Calculated properties

Q: What does PET-OMat-S (machine-learned potential) give for a platinum atom occupying a palladium lattice site in beryllium palladium fluoride (BePdF6) (space group #148) (1 in 4)?
A: The substitutional energy is -0.38 eV.

Q: What does PBE give for a selenium atom occupying a sulfur lattice site in zinc-blende ZnS (1 in 16) (remark: doubtful: it includes the strain energy of another functional's geometry)?
A: The substitutional energy is 0.29 eV.

Task: estimate the rev-vdW-DF2 result for an iron atom occupying a platinum lattice site in tantalum platinum selenide (TaPtSe4) (space group #164) (1 in 4).
Answer: substitutional energy 0.24 eV

Task: estimate the PBEsol result for a gallium atom occupying a silicon lattice site (site 2 of 3) in ordered Ge1.5Si1.5N4 (space group #6) (1 in 6).
Answer: substitutional energy 3.38 eV

Q: What does vdW-DF-cx give for Si substituting for As (next to 1 Al and 3 In) in In2GaAl2As5 (space group Cm) (1 in 15) (remark: doubtful: it includes the strain energy of another functional's geometry)?
A: The substitutional energy is 1.41 eV.

Q: What does r2SCAN give for a silver atom occupying a gold lattice site (13-fold site) in γ-brass Au5Cd8 (1 in 10)?
A: The substitutional energy is 0.18 eV.

Q: What does PBE give for an antimony atom occupying a germanium lattice site (4-fold site) in ordered Sn1.5Ge1.5N4 (space group #44) (1 in 6) (remark: doubtful: it includes the strain energy of another functional's geometry)?
A: The substitutional energy is 1.19 eV.

Task: estimate the MACE-MPA-0 (machine-learned potential) result for B substituting for C in ScTaC2 (space group R-3m) (1 in 14).
Answer: substitutional energy 1.22 eV

Task: estimate the rev-vdW-DF2 result for an aluminum atom occupying a silicon lattice site (site 2 of 4) in C3MoSi2 (space group #156) (1 in 16) (remark: doubtful: it includes the strain energy of another functional's geometry).
Answer: substitutional energy 0.80 eV

Q: What does SevenNet-l3i5 (machine-learned potential) give for an indium atom occupying a zinc lattice site in ordered Mg0.5Zn0.5O (space group #8) (under -1.5% of biaxial strain in the (10-10) plane ({211} on the underlying cubic axes), 1 in 9)?
A: The substitutional energy is 0.82 eV.

Q: What does PBEsol give for Li substituting for Zn (site 1 of 2) in Cd2Zn2S3Se (space group P3m1) (1 in 8)?
A: The substitutional energy is -0.03 eV.

Task: estimate the PET-OMAD-S (machine-learned potential) result for a cadmium atom occupying an aluminum lattice site in B20 AlPt (space group #198) (1 in 16).
Answer: substitutional energy 1.84 eV

Q: What does PBEsol give for an indium atom occupying a magnesium lattice site (8-fold site) in ordered LiMg0.75Cd0.25 (space group #166) (1 in 12) (remark: doubtful: it includes the strain energy of another functional's geometry)?
A: The substitutional energy is -0.77 eV.

Task: estimate the r2SCAN result for an aluminum atom occupying an indium lattice site in ordered Sc0.75In0.25N (space group #12) (1 in 6).
Answer: substitutional energy -2.32 eV

Q: What does PBEsol give for a molybdenum atom occupying a tantalum lattice site (site 2 of 2) in zirconium tantalum carbide (ZrTa4C5) (space group #12) (1 in 12)?
A: The substitutional energy is 1.50 eV.

Q: What does PBE give for a vanadium atom occupying a titanium lattice site (site 2 of 3) in C2SiTi (space group #156) (1 in 12) (remark: doubtful: it includes the strain energy of another functional's geometry)?
A: The substitutional energy is 0.77 eV.